We ran r2SCAN+rVV10 on orthorhombic CaYPt2 (space group No. 38) and found that its calculated band gap is 0.0 eV.